Computed values

[r2SCAN] amorphous InGaZnO₄ (a-InGaZnO₄), In atom (bonded to 5 O; 3.61 Å from the defect) at interstitial H (charge +1; as a hydroxyl; nearest metals Zn at 2.2 Å, In at 2.6 Å, Ga at 2.7 Å, In at 2.8 Å and Ga at 2.9 Å) (remark: not checked against measurements; a learned potential made the glass; without the cell's charged background, about 0.2 eV higher per unit of positive charge; with the core hole its sign may differ): In 1s BE shift (initial state only) vs. mean In BE of the defect-free film = 0.28 eV, initial-state ΔBE(In 1s) vs. the same atom without the defect = -0.11 eV